Calculated properties

| Formula | System | Theory | Effective coordination number of Tb | Mean bond length of Tb [Å] | Effective coordination number of Hf | Mean bond length of Hf [Å] | Effective coordination number of Zr | Mean bond length of Zr [Å] |
|---|---|---|---|---|---|---|---|---|
| Tb-doped m-Hf0.5Zr0.5O2 (P21/c), 12.5 cat% Tb, with 3.12% compensating O vacancies | no applied stress, one SQS realization with cell contents Hf14Zr14Tb4O62 | r2SCAN+rVV10 | 6.6 | 2.298 | 6.5 | 2.120 | 6.5 | 2.137 |